Calculated properties

ordered Mg₀.₅Cd₀.₅Te (No. 12), (010) surface, 6.3-Å-thick slab by HSE06 hybrid DFT (remark: doubtful: it includes the strain energy of another functional's geometry) → surface energy 0.5 J m-2
CaIrIn₄ (No. 51) by r2SCAN meta-GGA → E_form -0.5 eV atom⁻¹
Na₂Tl₃Br₅, (100) thin film, thickness t ≈ 13 Å (ordered-cell indices) by DFT (PBEsol) → IP 5.6 eV
SrRh₆As₄ (No. 187), Bi substitutional on As (9-fold site), site fraction 1/12 by DFT (PBEsol) → ΔE_sub 2.0 eV
Hf₃Se₂, neutral Se-site vacancy in a sheet, 20-atom simulation cell by HSE06 hybrid DFT (remark: doubtful) → work function 3.8 eV
MgY₃Ir₂RhZn₂ (No. 38), (010) surface, 6.2-Å-thick slab by r2SCAN+SOC → density of electronic states g(E) within roughly 0.2 eV on either side of the Fermi level 0.576 states/eV per atom
KNaGdTaO₅ (No. 129), F substitutional on O (4-fold site), site fraction 1/20 by HSE06 hybrid DFT (remark: doubtful) → net spin magnetization integrated over the cell 27.5 μ_B, highest spin moment of any atom 6.829 μ_B
Ir2Co (C2/m), (100) surface, 4.7 Å film by DFT (PBEsol) → work function 5.4 eV
VSnS4 (P21/c), neutral S-on-V antisite, 24-atom cell by HISS → net spin magnetization integrated over the cell 2.941 μ_B, highest spin moment of any atom 1.691 μ_B
YZrCu₂Ga₂ (No. 187), (11-20) surface, 8.5-Å-thick slab by DFT (PBEsol) → work function 4.1 eV
ordered Mg₀.₄Cd₀.₄Zn₀.₂Te (No. 8), neutral Cu interstitial defect, 40-site supercell, all Δμ = 0 relative to the elemental phases by r2SCAN meta-GGA → energy of formation 2.1 eV
ordered Ge₁.₅SnSi₀.₅N₄ (No. 6), Bi substitutional on Sn (site 1 of 2), site fraction 1/4 by PET-OMat-S (machine-learned potential) → ΔE_sub 3.1 eV
Pd₂Au₅Zn (No. 55), Ga substitutional on Au (site 3 of 3), site fraction 1/20 by DFT (PBEsol) → density of electronic states g(E) within roughly 0.4 eV on either side of the Fermi level 0.259 states/eV per atom
YbPdPb (No. 189), (10-10) surface, 20.3-Å-thick slab by PET-OMat-S (machine-learned potential) → surface energy 0.9 J m-2
Cd₂Cu₃Ga (No. 194) by mBEEF (remark: doubtful) → density of electronic states g(E) within roughly 0.4 eV on either side of the Fermi level 0.184 states/eV per atom
BaCuCoF₆ (No. 5), neutral F-site vacancy (site 3 of 3), 27-atom simulation cell by r2SCAN meta-GGA → calculated maximum gap around the Fermi energy 0.952 eV, calculated highest occupied to lowest unoccupied eigenvalue gap 0.000 eV
Rh₄CuAl₃ (No. 47), neutral Cu on the Al site (14-fold site), 32-atom simulation cell by r2SCAN meta-GGA → density of electronic states g(E) within roughly 0.4 eV on either side of the Fermi level 0.451 states/eV per atom
Pt₃CuAl₆ (No. 156), (11-20) surface, 4.2-Å-thick slab by r2SCAN+SOC (remark: doubtful) → density of electronic states g(E) within roughly 0.2 eV on either side of the Fermi level 0.396 states/eV per atom
Rh₅Cu (No. 12) by HISS → calculated bandgap 0.0 eV
Y3Rh2Ag (P4/mmm), (101) surface, 9.7 Å film by r2SCAN meta-GGA → surface energy 1.6 J m-2
MoPt₄ (No. 139), (110) surface, 7.7-Å-thick slab by HSE06 hybrid DFT → density of electronic states g(E) within roughly 0.2 eV on either side of the Fermi level 0.628 states/eV per atom
Na₂CdSTe (No. 156) by PET-OMat-S (machine-learned potential) → E_form -0.8 eV atom⁻¹
Cd₂HgSSe₂ (No. 36) by HSE06 hybrid DFT → E_form -0.6 eV atom⁻¹
Ca4InSb (P4/mmm), neutral Ca vacancy, 24-atom cell, from the pure elements by DFT-LDA → energy of formation 1.8 eV